Simulation summary

the fragmentation of adsorbed CH3N(CH3)CH2CHNCH into N(CH3)2 and CH2CHNCH adspecies on Al-terminated NiAl(100) was studied in rev-vdW-DF2, where its C-N distance in the transition state (breaking bond) equals 2.06 Å, its magnitude of the transition state's imaginary frequency (rigid slab) equals 369 cm-1, its net Bader charge on the adsorbate in the transition state equals -2.90 e and its zero-point correction to the forward barrier equals -0.10 eV.
Within rev-vdW-DF2, CHCN* → CHC* + N* on θ-CuAl2(101) (Al/Cu-terminated) (remark: the surface itself rearranges) is found to have a C-N distance in the transition state (breaking bond) of 2.03 Å, a magnitude of the transition state's imaginary frequency (rigid slab) of 355 cm-1, a net Bader charge on the adsorbate in the transition state of -3.54 e and a zero-point correction to the forward barrier of -0.09 eV.